DFT results

Compound, Case, Functional, Remark, Result
adsorbed Si2H6 on Sc–Si-terminated ScSi(010) (lattice constants ordered c < a < b), -, detailed balance with unit sticking on r2SCAN+rVV10//rev-vdW-DF2, the same calculation in rev-vdW-DF2 missed its lab check on binding energies, "desorption rate constant at 200 °C, log10(k/s⁻¹) -3.2; desorption rate constant at 300 °C, log10(k/s⁻¹) 0.4; desorption rate constant at 400 °C, log10(k/s⁻¹) 2.9"
W(110) (clean surface), "HfCl4 adsorbed on a full inhibitor layer of 1,3-dimethylimidazol-2-ylidene (bound by IMe → C5H7N2* + ½ H2; 3.4 per nm²), A = 1.48 nm² per cell", transition-state theory on rev-vdW-DF2//r2SCAN+rVV10, not checked against measurements; with estimated vibrations, log10 of the first-order rate constant for molecular desorption in s⁻¹ at 150 °C 12.0
an isolated pair of neutral Rb and Te atoms, "lowest electronic state found, relative to the separate atoms", scalar-relativistic LDA, not checked against measurements, interaction energy at a separation of 0.3 Å 11214.3 eV; interaction energy at a separation of 0.35 Å 7679.3 eV; interaction energy at a separation of 0.4 Å 5316.6 eV; interaction energy at a separation of 0.45 Å 3770.9 eV; interaction energy at a separation of 0.5 Å 2769.6 eV; interaction energy at a separation of 0.6 Å 1606.0 eV
the gas-phase dissociative electron attachment e⁻ + SbPhCl2 → SbCl2 + Ph⁻, -, PBE0-D3(BJ)//ωB97X-D3(BJ), not checked against measurements, "Eth (thermochemical, 0 K) 1.93 eV"